Crystal  Symmetry  Method  MgO–ZnO mixing energy (Fm3̄m endmembers as reference) [meV/atom]
tetragonal MgZnO₂  P4/mmm, tetragonal  DFT-LDA  -12.92